Simulation summary

Calculations on Bi2FeAlO6 (R-3) (+2% biaxial strain in the (0001) plane) with DFT-PBE yield a lattice strain Δd/d0 of the (0001) planes of -0.844 %.

With DFT-PBE, we obtain for AlTa (P-6m2, hexagonal) (remark: doubtful: it includes the strain energy of another functional's geometry) an E_form of -0.18 eV/atom. Experimentally, AlTa (phase not stated) has a formation enthalpy of -19.2 kcal/mol (298 K).

With PBE+D3(BJ), we obtain for Sn2TiSe6 (C2/m, monoclinic) (uniaxial strain ε = -1% along [010]) a maximum first-shell bond length around titanium of 2.587 Å and an average transverse strain of 0.366 %.

Calculations on cubic Ag2O (Pn-3m, cubic) (+2.4% shear deformation between [001] and [110]) with DFT-PBEsol yield a lowest zone-center optical phonon frequency (negative if imaginary) of 41.96 cm⁻¹.